Calculated properties

[r²SCAN] amorphous InGaZnO4 (cooled at 270 K/ps), O atom (bonded to 1 In, 1 Ga and 1 Zn; to 1 In, 1 Ga and 2 Zn without the defect; 2.86 Å from the defect) at an O vacancy (charge 0; the missing O was bonded to 1 In and 2 Zn; nearest metals Zn at 1.4 Å, In at 1.7 Å, Zn at 1.8 Å, In at 3.2 Å and Zn at 3.5 Å) (remark: not checked against measurements; a learned potential made the glass; the structure isn't a minimum in HSE06; with the core hole its sign may differ): O 1s binding energy shift in the initial-state approximation, relative to the O mean in the pristine film = 0.10 eV, initial-state O 1s core-level binding energy shift relative to the same atom in the defect-free structure = -0.13 eV